First-principles data

At the rev-vdW-DF2 level, subsurface interstitial F under the stepped Ir(211) surface (1.4 F atoms/nm², most stable site 2.15 to 4.3 Å deep) (remark: metastable, as a structure with a displaced host atom lies over 1 eV lower) shows a maximum host-atom displacement of 0.44 Å and an energy cost of distorting the host lattice of 3.62 eV.